DFT results

| formula | symmetry | functional | remark | energy of formation [eV per atom] |
|---|---|---|---|---|
| InGaBi2 | Ama2, #40 | PBEsol | - | 0.04 |
| Ti5Co4Al | P4/mmm, #123 | r2SCAN | doubtful: it includes the strain energy of another functional's geometry | -0.38 |
| Pb4Se3Te | P4mm, #99 | LDA | doubtful: it includes the strain energy of another functional's geometry | -0.44 |
| Sn2GeTe6 | P-3m1, #164 | rev-vdW-DF2 | - | -0.08 |